Simulation summary

1. ScAsS$_{3}$ (#36): r2SCAN, static, by perturbation theory static powder d$_{eff}$ 23.18 pm/V, largest static nonlinear optical coefficient d for parallel polarisations 39.28 pm/V
2. ZnGa$_{2}$Te$_{2}$Se$_{2}$ (#5): r2SCAN, static, by perturbation theory static powder d$_{eff}$ 55.85 pm/V, largest static nonlinear optical coefficient d for parallel polarisations 90.25 pm/V